* (111) surface of silicon with one H atop every top-layer Si atom, etch step (*Si)3SiF + HF(g) → (*Si)2SiF2 + *SiH (HF breaking the Si-Si back bond), 1.15 nm² cell: transition-state theory on HSE06-D3(BJ)//r2SCAN+rVV10 (remark: r2SCAN+rVV10 missed its lab check on barriers) log10 of the rate of crossing the barrier in s⁻¹ (from the gas at 1 Torr, per free site, 25 °C) -24.5, log10 of the rate of crossing the barrier in s⁻¹ (from the gas at 1 Torr, per free site, 250 °C) -12.7, log10 of the rate of crossing the barrier in s⁻¹ (from the gas at 1 Torr, per free site, 600 °C) -6.3, log10 of the rate constant of crossing the barrier in s⁻¹ (from the adsorbed state, 25 °C) -19.3, log10 of the rate constant of crossing the barrier in s⁻¹ (from the adsorbed state, 250 °C) -6.0
* α-cristobalite SiO$_2$ cut along the (101) plane and hydroxylated to 4.9 Q³ Si–OH groups per nm², etch step (*O)2Si(OH)2 + HF(g) → (*O)SiF(OH)2 + *OH (HF breaking the Si-O back bond; once the site has reacted with 1 H2O), 1.63 nm² cell: transition-state theory on HSE06-D3(BJ)//r2SCAN+rVV10 (remark: r2SCAN+rVV10 missed its lab check on barriers) log10 of the rate of crossing the barrier in s⁻¹ (from the gas at 1 Torr, per free site, 25 °C) -12.3, log10 of the rate of crossing the barrier in s⁻¹ (from the gas at 1 Torr, per free site, 250 °C) -6.4, log10 of the rate of crossing the barrier in s⁻¹ (from the gas at 1 Torr, per free site, 600 °C) -3.2, log10 of the rate constant of crossing the barrier in s⁻¹ (from the adsorbed state, 25 °C) -12.0, log10 of the rate constant of crossing the barrier in s⁻¹ (from the adsorbed state, 250 °C) -1.8, log10 of the rate constant of crossing the barrier in s⁻¹ (from the adsorbed state, 600 °C) 3.5